An ordered alloy with Li on 1 of 16 Cu sites in Cu (Fm-3m) (neutral Cu15Li cell of symmetry Im-3m, in tension along [110], other stresses relaxed) was studied in r2SCAN meta-GGA, where its distance between the Cu-Li neighbours that the load stretches most (at 8.1% tensile strain) equals 2.751 Å, its distance between the Cu-Li neighbours that the load stretches most (at 8.8% tensile strain) equals 2.767 Å and its distance between the Cu-Li neighbours that the load stretches most (at 10% tensile strain) equals 2.797 Å.
The reaction O-Ni(acac)* + H2 → O-NiH* + Hacac (co-reactant's ligand exchange; following O-H* + Ni(acac)2 → O-Ni(acac)* + Hacac; the grafted Ni is bonded to one O and one OH of the surface) on alpha-cristobalite SiO₂ (101) surface, single silanol coverage 4.9 /nm² (A = 1.63 nm² per surface cell) was studied in rev-vdW-DF2//r²SCAN+rVV10 (remark: not checked against measurements), where its adsorption energy before reaction (negative if bound) equals -0.04 eV, its reaction energy (from the separated reactants to the separated products) equals 1.87 eV, its reaction energy (from the separated reactants to the separated products, at the best site found) equals 1.65 eV, its reaction energy (from the separated reactants to the adsorbed products, before desorption) equals 1.05 eV and its desorption energy of the gaseous product equals 0.82 eV.
The reaction Co(CO)3(NO) → Co(CO)2(NO)* + CO (neutral ligand's displacement) on hydroxylated monoclinic HfO₂(1̄11) with 2.3 terminal and 2.3 bridging OH/nm² (A = 1.31 nm² per surface cell) was studied in ωB97M-V//r²SCAN+rVV10 (remark: not checked against measurements; its electronic state is in doubt), where its reaction energy (from the separated reactants to the separated products) equals -0.09 eV, its reaction energy (from the separated reactants to the adsorbed products, before desorption) equals -0.36 eV and its desorption energy of the gaseous product equals 0.27 eV.
Mn incorporated on the B sublattice (Mn_B) in cubic boron arsenide (F4̄3m, #216) (total spin moment of 4 μB in the 0 charge state and 5 μB in the -1 charge state) was studied in HSE06 hybrid DFT (remark: such barriers missed their lab check, and real ones can be far lower), where its Marcus capture barrier (hole capture at charge -1) equals 0.43 eV.